First-principles data

[ωB97M-V//r2SCAN+rVV10 with a CCSD(T) cluster correction] amorphous SiO₂ with 4.1 F/nm², etch step (*O)SiF3 + CF3(g) → *OCF3 + SiF3(g) (CF3• breaking the last Si-O back bond, from the O side; once the site has reacted with 1 HF), initial first coordination shell of one Si: F at 1.56, 1.56, 1.57 Å and O at 1.60 Å, in-plane cell area 1.45 nm² (remark: this method missed its lab check on barriers; one patch of a glass that a learned potential made; one site of one small amorphous model; semilocal DFT tends to lower or remove radicals' barriers; the surface is metastable, as it has a lower form): activation energy from the adsorbed state = 2.82 eV, TS energy relative to separated reactants = 2.65 eV, reverse activation barrier relative to the adsorbed products = 0.86 eV